1. rock-salt strontium sulphide (#225), at 3 GPa: TASK conduction-band effective mass 0.42 m_0
2. Nb2O5 (Pbam): DFT-PBEsol conduction-band effective mass 0.73 m_0; vs lab value: Nb2O5 (phase not stated): electron mass 3 m_e (density-of-states)
3. magnesium metatitanate (#148), on the lattice of MgSnO3: DFT-PBEsol (remark: doubtful) conduction-band effective mass 3.31 m_0
4. CsGeClI2 (#123): rev-vdW-DF2 conduction-band effective mass 0.08 m_0
5. SnSiGe2O8 (#2), +0.5% biaxial strain in the (001) plane: DFT-PBE conduction-band effective mass 0.23 m_0
6. ordered Ge2.5Si0.5N4 (#216), +3% uniaxial strain along [111]: PBE+D3(BJ) conduction-band effective mass 0.39 m_0
7. BaAl2HfO6 (#123): optB86b-vdW conduction-band effective mass 0.56 m_0
8. PbZrO2Se (#123): DFT-r2SCAN conduction-band effective mass 0.16 m_0
9. CdZnSSe (#156): DFT-PBEsol conduction-band effective mass 0.10 m_0
10. Ge4S2TeSe (#6): rVV10 (remark: doubtful) conduction-band effective mass 0.26 m_0
11. ordered Hf0.75Zr0.25O2 (#1): DFT-PBEsol conduction-band effective mass 1.33 m_0
12. KF (Fm-3m): DFT-PBEsol conduction-band effective mass 0.54 m_0
13. MgLaLuO4 (I4mm), at 12 GPa: DFT-PBEsol conduction-band effective mass 0.51 m_0
14. Sr3Zr2TiO9 (Cmmm), +2.25% shear strain between [010] and [100]: r2SCAN+SOC conduction-band effective mass 0.75 m_0
15. LiBiCr4O8 (#119), +3.6% uniaxial strain along [100]: DFT-PBEsol conduction-band effective mass 0.79 m_0
16. ordered Ge0.5Sn0.5I2, ultrathin sheet, +1.5% biaxial strain in its plane: PBE+D3(BJ) conduction-band effective mass 0.26 m_0
17. In2AlP2As (P3m1): DFT (LDA) conduction-band effective mass 0.05 m_0
18. BaHfO2S (#123): DFT-PBEsol conduction-band effective mass 0.37 m_0
19. calcite calcium carbonate (#167), +1.6% biaxial strain in the (0001) plane: DFT-PBE conduction-band effective mass 1.71 m_0
20. W2Mo2Se7Te (P3m1): GFN1-xTB (tight binding) conduction-band effective mass 0.84 m_0
21. RbLiTaNbO6 (#160): PW91 conduction-band effective mass 0.76 m_0
22. InAlN2 (P3m1), +1.5% biaxial strain in the (0001) plane, other dimensions held: r2SCAN+D3(BJ) conduction-band effective mass 0.17 m_0
23. Pb3CdSSe3 (#160), -2% biaxial strain in the (0001) plane: DFT-PBEsol (remark: doubtful: the gap is so narrow that the bands may be inverted) conduction-band effective mass 0.19 m_0
24. LaYAl2O6 (#44): AM05 conduction-band effective mass 0.82 m_0